- the reaction SiH2Cl2* → SiHCl2* + H* on Si-terminated C54-TiSi2(111): harmonic transition-state theory on rev-vdW-DF2 (remark: this method missed its lab check on barriers; no saddle, as the path falls straight to the products) log10 of the forward rate constant in s⁻¹ (200 °C) 12.7, log10 of the forward rate constant in s⁻¹ (300 °C) 12.7, log10 of the forward rate constant in s⁻¹ (400 °C) 12.6, log10 of the backward rate constant in s⁻¹ (300 °C, per site at unit coverages) 8.4, log10 of the reaction probability per collision from the gas (300 °C) -0.1
- regular O atom near the interface of amorphous Al₂O₃ on bixbyite In₂O₃(001), 1.2 Å into the amorphous Al2O3 from interface 1, total charge +1, reaction: O-H → H on another O, sought towards the channel's middle: r2SCAN meta-GGA (remark: one path at one site in one model; not checked against measurements) forward barrier 1.17 eV
- molybdenum disilicide (I4/mmm), C11b structure, in biaxial tension in (100), equal strains in the plane, free along its normal: RPBE (remark: past the first instability in r2SCAN) mean in-plane true stress (at 10% biaxial strain) 27.1 GPa, mean in-plane true stress (at 12% biaxial strain) 28.0 GPa, mean in-plane true stress (at 13% biaxial strain) 27.8 GPa, mean in-plane true stress (at 14% biaxial strain) 26.0 GPa
- AlBr adsorbed on Mo(321): r2SCAN+rVV10//rev-vdW-DF2 (remark: the same calculation in rev-vdW-DF2 missed its lab check on binding energies; some starts fell apart, so it may be short-lived) harmonic free energy of adsorption at 10 Pa (200 °C) -3.16 eV, harmonic free energy of adsorption at 10 Pa (300 °C) -2.92 eV, harmonic free energy of adsorption at 10 Pa (400 °C) -2.67 eV
- amorphous InGaZnO₄ (a-InGaZnO₄), O atom (bonded to 1 In, 1 Ga and 2 Zn; 2.95 Å from the defect) at an O vacancy holding two H (charge 0; as two H on metals; the missing O was bonded to 1 In and 2 Ga; nearest metals Ga at 2.0 Å, Ga at 2.0 Å, In at 2.4 Å, Zn at 2.9 Å and Zn at 3.0 Å): r2SCAN meta-GGA (remark: such values missed their lab check; a learned potential made the glass) quadrupole coupling C_Q of ¹⁷O -2.44 MHz, field-gradient asymmetry η 0.44
- dissociation of gaseous InCl₂(OH₂) into InCl₂ and H₂O: B2GP-PLYP-D3(BJ)//ωB97X-D3(BJ) (remark: not checked against measurements) bond dissociation energy at 0 K 0.59 eV
- gas-phase dissociative electron attachment e⁻ + GeMeI2 → GeMeI + I⁻: ωB97M-V//ωB97X-D3(BJ) (remark: not checked against measurements) thermochemical threshold energy at 0 K -1.58 eV
- the reaction Ru(cymene)* + O* → Ru(cyclo[C(C(CH3)2)CHCHC(CH3)CHCH])* + OH* on Ru(0001), cymene: p-cymene: rev-vdW-DF2 (remark: this method puts whole depositions too far uphill) reaction energy (each species adsorbed separately) 0.26 eV
- rutile SnO2 (P42/mnm), W on Sn's site: r2SCAN meta-GGA (remark: this charge state isn't settled) distance from the W atom to its nearest neighbour, O (charge +1) 1.96 Å, displacement of the W atom from the lattice site (charge +1) 0.00 Å
- HfZrO4 (Pc), vacancy of O, polar orthorhombic phase, Hf and Zr in alternate (001) planes, charge +1, spin 1/2, on the O site with 1 Hf and 2 Zr at a mean 2.11 Å, about C1 symmetry, nucleus: O with 2 Zr at 2.11 to 2.36 Å and 2 Hf at 2.18 to 2.19 Å, 4.5 Å from the atom with the most spin: r2SCAN on HSE06 geometries (remark: in a test radical the isotropic part was over 25% off the all-electron value) isotropic ¹⁷O hyperfine coupling a -12.6 MHz, axial ¹⁷O hyperfine coupling b (A∥ = a + 2b) -4.16 MHz
- Si dangling bond back-bonded to three C atoms near the SiO₂/4H-SiC(112̄0) interface, 0.8 Å into the 4H-SiC from interface 1, total charge 0, reaction: Si• + H2 → Si-H + H: r2SCAN meta-GGA (remark: one path at one site in one model; the end is hardly a minimum; the same calculation in HSE06 missed its lab check) reverse barrier 0.02 eV, reaction energy (final less initial state) 0.65 eV
- β-Si₃N₄(0001) with NH₂ at 6.0 × 10¹⁴ cm⁻² and NH at 6.0 × 10¹⁴ cm⁻², reaction N-SiH(NMe2)2* + NH2 → N-Si(NMe2)2* + NH3 (hydrogen abstraction by a radical; following N-H* + SiH(NMe2)3 → N-SiH(NMe2)2* + HNMe2; the grafted Si is bonded to one NH of the surface), 1.50 nm² cell: HSE06-D3(BJ)//r2SCAN+rVV10 with a CCSD(T) cluster correction (remark: not checked against measurements; no saddle was found) overall barrier (largest rise from any state to a later one, desorption included) 0.26 eV